Q: What does PBE0-D3(BJ)/SMD//B3LYP-D4 give for aqueous Si–C hydrolysis by H2O in SiC or SiCO modeled as a Si(CH2SiH3)2(OH)-CH2SiH3 cluster (3 further explicit waters, in pure water, direct path with no adduct) (remark: this method missed its lab check)?
A: The Gibbs free energy of the reactant complex relative to the separated reactants at 25 °C is 8.1 kJ mol⁻¹, the Gibbs energy of the transition state relative to the separated reactants (Si-O forms, Si-C breaks and H transfer, 25 °C) is 178.7 kJ/mol and the relative Gibbs energy of the post-reaction complex (25 °C, separated reactants as zero) is -67.5 kJ mol⁻¹.

Q: What does RPBE//rev-vdW-DF2 give for dissociation of adsorbed CH2C into CHC* and H* on Si-terminated Mo5Si3(110) (remark: the barrier may be too low, as DFT didn't follow the whole path)?
A: The forward barrier E_a,fwd, referenced to the adsorbed reactant is 1.28 eV.

Task: estimate the B3LYP-D4/C-PCM result for the second transition state in the aqueous cleavage of the Si-O bond of Si(CH3)3-OSi(OH)3 (a cluster model of a silylated oxide or low-k film) by water (helped by ethylenediamine) (3 further explicit waters, etchant at 1 mol/L, associative path; at this point: Si-O breaks).
Answer: Si(central)–O(leaving) bond length 2.291 Å and imaginary-mode frequency ν_i (magnitude) 78 1/cm

Q: What does DD-PBE0 on HSE06 geometries give for F_O–H_i in low quartz (SiO2) (charge +1, spin 1/2, about C1 symmetry, nucleus: H with 1 Si at 1.98 Å and 2 O at 2.25 to 2.27 Å, part of the defect and with the most spin) (remark: this charge is never the stable one)?
A: The ¹H Fermi contact coupling is 1375 MHz, the ¹H anisotropic hyperfine constant b (A∥ = a + 2b) is 7.40 MHz and the Voronoi atomic spin population ρ is 0.774 electrons.

Q: What does r²SCAN give for C segregated to the coincidence interface between Cu(001) and TiN(001) (substituting for Cu 0.1 Å from the interface plane, one solute atom per 0.83 nm², matched at 13:9 surface cells, rotated by 33.7°, TiN strained by 1.5% and 1.5%) (remark: not checked against measurements; an idealized interface, with no sites tried inside the TiN)?
A: The E_seg vs. interstitial solute in bulk Cu (E_seg < 0: segregation favored) is -1.23 eV.

Task: estimate the HSE06 result for the point defect Ni_Al in zinc blende AlAs (F-43m, cubic) (remark: less sure for a partly filled d or f shell; this method missed its lab check).
Answer: (0/−) charge transition level above the VBM 0.53 eV and (0/−) charge transition level below the CBM 1.55 eV

Task: estimate the a mean-field microkinetic model on rev-vdW-DF2 (worse than guessing on published processes) result for Rh deposition on Rh(111) by thermal ALD with sequential exposures to the amidinate Rh(Me-amd)(CO)2 and to O3 (doses: 10 Pa for 2 s then 100 Pa for 10 s, with 5 s purges, Me-amd: N,N'-dimethylacetamidinate) (remark: this model missed its lab check; the model has no sink for the precursor's carbon, so any that stays limits growth; unlimited, CVD-like growth from an endless supply of gas, with solid C favoured).
Answer: net Rh gain per ALD cycle at a substrate temperature of 400 °C 28 atoms/nm²

Q: What does HSE06 on r2SCAN geometries give for a Ga atom (neighbours O at 1.85, 1.89, 1.89 and 2.02 Å; H at 1.76 Å; nearest metal In at 2.91 Å; 1.76 Å from the defect) at interstitial H (charge -1; as H on metal; nearest metals Ga at 1.8 Å, In at 2.0 Å, In at 2.7 Å, In at 3.1 Å and In at 3.4 Å) in a-In-Ga-O (cation ratio In:Ga = 1:1) (remark: such values missed their lab check; a learned potential made the glass; usually not the lowest form at this charge; includes a lasting rearrangement of the glass)?
A: The ⁷¹Ga quadrupole coupling C_Q (eQV_zz/h) is -19.8 MHz and the asymmetry parameter η of the electric field gradient tensor is 0.29.

Task: estimate the PBE0-D3(BJ)/SMD//B3LYP-D4 result for Ge(GeH3)3-H oxidation at the Ge-H bond (Ge cluster model, oxidant: AcOOH, solvent: water) (3 further explicit waters, etchant at 1 mol/L, one-step oxidation) (remark: this method missed its lab check; B3LYP-D4 and ωB97M-V disagree, so the saddle may be misplaced; ωB97M-V's barriers for Ge and SiGe are far above those from measured etch rates).
Answer: activation free energy at 25 °C (largest rise from the reactants or any earlier minimum) 89.2 kJ mol⁻¹ and lg(k/s⁻¹) per bond from Eyring theory at 25 °C and c(etchant) = 1 mol/L -2.8

Q: What does PBEsol on HSE06 geometries give for Fe_Ga–V_Ga in hexagonal GaN (charge -3, spin 5/2, about C1 symmetry, nucleus: Ga with 4 N at 1.85 to 1.99 Å, 3.14 Å from the atom with the most spin)?
A: The C_Q(⁶⁹Ga) is -24.2 MHz and the Voronoi atomic spin population ρ is 0.030 electrons.

Task: estimate the ωB97M-V//r2SCAN+rVV10 result for the reaction O-[C3H9Si]* + Hf(OtBu)4 → O-Hf(OtBu)3* + [C3H9Si]OtBu (Hf(OtBu)4 = tetrakis(tert-butoxo)hafnium) at a full inhibitor layer of (dimethylamino)trimethylsilane (bound by SiMe3(NMe2) + H* → SiC3H9* + C2H7N; 2.5 per nm²), less one molecule per cell, on amorphous HfO2 with 6.7 OH per nm² (1.19 nm² cell) (remark: not checked against measurements; an unconfirmed saddle; one patch of a glass that a learned potential made).
Answer: transition-state level, with the zero of energy at the separated reactants 0.36 eV

Q: What does LAK + Landauer transport give for the asymmetric 93° grain boundary (-1 -1 0)/(4 0 1) in C49 ZrSi2 (remark: the same calculation in r2SCAN missed its lab check on pure metals' clean boundaries)?
A: The specific resistance is 5.34 fΩ m², the mean electron reflectivity seen from the (-1 -1 0) grain is 62.1 %, the mean electron reflectivity seen from the (4 0 1) grain is 62.9 % and the specific Landauer conductance (per unit area) is 0.1171 ×10¹⁵ S/m².

Q: What does PBE0-D3(BJ)//ωB97X-D3(BJ) give for the gas-phase dissociative ionization e⁻ + Si(vinyl)F2 → Si(vinyl)F⁺ + F + 2 e⁻ (remark: not checked against measurements)?
A: The 0 K thermochemical limit for the reaction is 13.62 eV.

Task: estimate the transition-state theory on ωB97M-V//r2SCAN+rVV10 with a CCSD(T) cluster correction result for the reaction SiCl4(g) + H* → SiCl3* + HCl(g) (exchange with a surface group; the two bonds swap partners) at a surface Si atom on hydrogen-passivated silicon (110) surface (1.25 nm² cell) (remark: not checked against measurements; another reaction may be faster).
Answer: log10 of the rate in s⁻¹ per unoccupied site for gas-phase reactant at 1 Torr crossing the barrier at 400 °C -18.4, log10 of the rate in s⁻¹ per unoccupied site for gas-phase reactant at 1 Torr crossing the barrier at 600 °C -13.5, log10 of the rate in s⁻¹ per unoccupied site for gas-phase reactant at 1 Torr crossing the barrier at 800 °C -10.4, log10 of the rate in s⁻¹ per unoccupied site for gas-phase reactant at 1 Torr crossing the barrier at 1000 °C -8.3, log10 of the rate constant in s⁻¹ from the adsorbed state at 400 °C -9.8 and log10 of the rate constant in s⁻¹ from the adsorbed state at 600 °C -4.6

Q: What does ωB97X-D3(BJ) give for the gas-phase ligand-exchange TS for AlF3 + SiH2Cl2 → AlClF2 + SiH2ClF (singlet path)?
A: The absolute frequency of the imaginary mode is 170 1/cm and the Hirshfeld charge of the first reactant fragment is -0.11 e.

Task: estimate the rev-vdW-DF2 result for the surface reaction C2(ad) → 2 C(ad) on the TaSi2(10-12) slab terminated by Si atoms (remark: the saddle has no imaginary mode on a rigid slab).
Answer: C–C distance at the transition state (breaking bond) 2.37 Å, total net Bader charge of the adsorbed species in the TS geometry -3.48 e and ZPVE correction to the forward barrier height -0.04 eV

Task: estimate the r2SCAN-D4//PBE0-D3(BJ) result for the gas-phase reaction Sb(OiPr)3 + H2O → Sb(OH)(OiPr)2 + iPrOH (remark: not checked against measurements; the barrier from the reactants' complex may be much higher).
Answer: one-step activation enthalpy at 298 K relative to the separated reactants 17.9 kJ mol⁻¹

Task: estimate the LAK with a full core hole on r2SCAN geometries result for an O atom (neighbours Ga at 1.93 Å (which has 4 O), Zn at 2.00 Å (4 O), Zn at 2.00 Å (4 O), In at 2.51 Å (5 O); 2.87 Å from the defect) at an O vacancy (charge +2; the missing O was bonded to 1 In and 2 Zn; nearest metals In at 2.3 Å, Zn at 2.6 Å, Zn at 2.9 Å, Zn at 2.9 Å and Zn at 3.1 Å) in amorphous multicomponent oxide with In, Ga and Zn cations in a mole ratio of 1:3:6 (remark: such values missed their lab check; a learned potential made the glass).
Answer: O K-edge absorption onset shift relative to the same atom without the defect -0.64 eV and O K-edge XAS centroid shift vs. the same atom in the defect-free structure -0.14 eV

Task: estimate the ωB97M-V//PBE0-D3(BJ) result for the gas-phase reaction Al(CH3CH(CH3)O)Cl2 → Al(CH3)Cl2 + CH3CHO (remark: not checked against measurements).
Answer: ΔH_298K of reaction 156.6 kJ mol⁻¹

Q: What does r²SCAN give for migration of the argon interstitial in Mo (Im-3m, cubic) (at the highest saddle for diffusion in three dimensions, Ar next to 5 Mo) (remark: rough, from a coarse k-mesh)?
A: The defect relaxation volume is 21.5 Å^3.

Q: What does GGA-PBEsol give for diffusion of the Si vacancy in bulk C11b MoSi2 (remark: not checked against measurements)?
A: The migration energy is 0.59 eV.

Task: estimate the r2SCAN+rVV10//rev-vdW-DF2 result for SiCl2F2 on Si-terminated NbSi2(10-12) (remark: the same calculation in rev-vdW-DF2 missed its lab check on binding energies).
Answer: adsorption Gibbs free energy ΔG_ads(T, p) at T = 200 °C and p = 10 Pa, harmonic approximation 0.86 eV, adsorption Gibbs free energy ΔG_ads(T, p) at T = 300 °C and p = 10 Pa, harmonic approximation 1.10 eV and adsorption Gibbs free energy ΔG_ads(T, p) at T = 400 °C and p = 10 Pa, harmonic approximation 1.33 eV

Task: estimate the r2SCAN+rVV10 result for HF-covered GaAs(110) (0.7 HF/nm², initially bare) (1.35 nm² cell) (remark: from a provisional projection).
Answer: average As-Ga back-bond ICOHP before surface modification (bonds that stay intact, surface As that receives 1 added H) -5.25 eV and avg. ICOHP (As–Ga back bonds, intact), after modification, surface As bound to 1 added H -4.79 eV

Q: What does r2SCAN+rVV10//rev-vdW-DF2 give for the fragmentation of surface-bound Al(N(CH3)2)3F into Al(N(CH3)2)2F and N(CH3)2 adsorbates on the aluminum-terminated (100) face of RuAl (remark: this method puts whole depositions too far uphill)?
A: The ΔE_r (each adsorbed species calculated separately) is -0.33 eV.